PBEsol ΔSCF on r2SCAN+rVV10 geometries run on hydroxylated monoclinic HfO2(001), with 7.6 bridging OH per nm², surface Hf atom (bonded to 6 O, and to F of the adsorbate; 1.2 Å below the adsorbate-free surface's top heavy atom) beside intact adsorbed BF3, coverage 0.95 per nm² (remark: its lab check passed, but had no case like this; less sure for a transition metal in a compound) finished: core-level Hf 4f7/2 binding-energy shift (relative to the substrate's own line) = 0.44 eV